Computed values

Formula & Case & Method & Remark & Shortest F–Al bond length [angstrom] & Longest F-Al bond distance [angstrom] \\
\hline
amorphous Al$_{2}$O$_{3}$ surface with F at an areal density of 7.2 atoms/nm² & surface F atom (bonded to 2 Al; 0.1 Å above the adsorbate-free surface's top heavy atom) beside reacted CF2 (split into CF (on Al and O) and F (on Al)), coverage 0.90 per nm² & r2SCAN+rVV10 & one small patch, and a learned potential made the glass; the surface is metastable, as it has a lower form; other products may be lower & 1.80 & 1.87 \\